compound & case & functional & remark & harmonic free energy of adsorption at 10 Pa (200 °C) [eV] & harmonic free energy of adsorption at 10 Pa (300 °C) [eV] & harmonic free energy of adsorption at 10 Pa (400 °C) [eV] \\
\hline
H2 adsorbed on Hf/N-terminated HfN(100) & - & r²SCAN+rVV10//rev-vdW-DF2 & the same calculation in rev-vdW-DF2 missed its lab check on binding energies; the program warned about an electronic state & 0.65 & 0.82 & 0.99 \\
MoH2Cp2 adsorbed on Si-terminated Mo3Si(110) & - & rev-vdW-DF2 & this method missed its lab check on binding energies & -0.12 & 0.17 & 0.45 \\
HCHO/Rh(111) adsorption system & - & rev-vdW-DF2 & this method missed its lab check on binding energies & 0.17 & 0.43 & 0.69 \\
AlH(N(CH3)2)2 adsorbed on Al-terminated Al3Ti(110) & - & optB88-vdW//rev-vdW-DF2 & the same calculation in rev-vdW-DF2 missed its lab check on binding energies & -1.23 & -0.91 & -0.60 \\
TiCl4 adsorbed on Si-terminated TiSi(210) (axes b < c < a) & - & RPBE//rev-vdW-DF2 & the same calculation in rev-vdW-DF2 missed its lab check on binding energies & 0.56 & 0.83 & 1.10 \\
AlF/Mo(111) adsorption system & - & rev-vdW-DF2 & this method missed its lab check on binding energies & -1.88 & -1.64 & -1.40 \\
PF3/Pt(111) adsorption system & - & RPBE//rev-vdW-DF2 & the same calculation in rev-vdW-DF2 missed its lab check on binding energies & 0.21 & 0.46 & 0.71 \\
SiH3F/RhSi(011) (MnP-type, Si-terminated, axes b < a < c) & - & r²SCAN+rVV10//rev-vdW-DF2 & the same calculation in rev-vdW-DF2 missed its lab check on binding energies; some starts fell apart, so it may be short-lived & 0.31 & 0.56 & 0.81 \\
Zn(C2H5)F/Ir(111) adsorption system & - & rev-vdW-DF2 & this method missed its lab check on binding energies; some starts fell apart, so it may be short-lived & -0.15 & 0.09 & 0.33 \\
MoF6 adsorbate on the Si termination of hexagonal MoSi2(10-11) & - & r²SCAN+rVV10//rev-vdW-DF2 & the same calculation in rev-vdW-DF2 missed its lab check on binding energies; the surface itself rearranges & -1.54 & -1.32 & -1.10 \\
single-atom Cl adsorbate on the Co(0001) facet & - & rev-vdW-DF2 & this method missed its lab check on binding energies & -2.78 & -2.57 & -2.37 \\
C6H6/Mo5Si3(110) (Si-terminated) & - & rev-vdW-DF2 & this method missed its lab check on binding energies & 0.74 & 1.01 & 1.28 \\
SiI4 adsorbed on Si-terminated ZrSi2(021) (axes c < a < b) & - & r²SCAN+rVV10//rev-vdW-DF2 & the same calculation in rev-vdW-DF2 missed its lab check on binding energies; some starts fell apart, so it may be short-lived & -0.17 & 0.09 & 0.35 \\
CHD* on W(110) & chd: 1,3-cyclohexadiene & optB88-vdW//rev-vdW-DF2 & the same calculation in rev-vdW-DF2 missed its lab check on binding energies & -1.17 & -0.88 & -0.60 \\
adsorbed cyclopentadiene (C5H6) on Ni(111) & - & optB88-vdW//rev-vdW-DF2 & the same calculation in rev-vdW-DF2 missed its lab check on binding energies & -0.34 & -0.07 & 0.20 \\
SiF3I on Si-terminated tetragonal WSi2(112) & - & r²SCAN+rVV10//rev-vdW-DF2 & the same calculation in rev-vdW-DF2 missed its lab check on binding energies & 0.82 & 1.06 & 1.30 \\
cyclo[CH(SiH3)CHCHCHCH] adsorbed on Ru/Si-terminated CsCl-type RuSi(110) & - & r²SCAN+rVV10//rev-vdW-DF2 & the same calculation in rev-vdW-DF2 missed its lab check on binding energies & -1.22 & -0.90 & -0.59 \\
single-atom F adsorbate on the Cu(111) facet & - & r²SCAN+rVV10//rev-vdW-DF2 & the same calculation in rev-vdW-DF2 missed its lab check on binding energies & -3.13 & -2.92 & -2.72 \\
NO(ads) on TiSi2(021) (C49 structure, Si termination, a < c < b) & - & rev-vdW-DF2 & this method missed its lab check on binding energies; the surface itself rearranges & -1.47 & -1.21 & -0.95 \\
CH3C(CH2)CH3 adsorbate on the Al/Sc-terminated Al3Sc(111) facet & - & r²SCAN+rVV10//rev-vdW-DF2 & the same calculation in rev-vdW-DF2 missed its lab check on binding energies & 0.50 & 0.74 & 0.97 \\
N(CH3)3/RuAl(100) (Al-terminated) & - & optB88-vdW//rev-vdW-DF2 & the same calculation in rev-vdW-DF2 missed its lab check on binding energies & 0.24 & 0.49 & 0.74 \\
SiF2/CoSi2(111) (Si-terminated) & - & r²SCAN+rVV10//rev-vdW-DF2 & the same calculation in rev-vdW-DF2 missed its lab check on binding energies & -1.27 & -1.02 & -0.77 \\
AlI adsorbate on the Al/Co-terminated CoAl(110) facet & - & optB88-vdW//rev-vdW-DF2 & the same calculation in rev-vdW-DF2 missed its lab check on binding energies & -1.76 & -1.51 & -1.27 \\
Ni(PF3)4 adsorbed on Ni/Si-terminated NiSi(111) & - & r²SCAN+rVV10//rev-vdW-DF2 & the same calculation in rev-vdW-DF2 missed its lab check on binding energies & 0.74 & 1.02 & 1.29 \\